DFT-LDA predicts that PtCu4 (Immm) (remark: doubtful: it includes the strain energy of another functional's geometry) has a heat of formation of 0.00 eV atom⁻¹. GGA-PBEsol predicts that HfTiNbN3 (I4mm) has a heat of formation of -1.71 eV atom⁻¹. PBE+D3(BJ) gives Re4S5Se3 (Pm) a heat of formation of -0.36 eV atom⁻¹. r²SCAN predicts that Si3As4 (P31c) has a heat of formation of 0.07 eV atom⁻¹.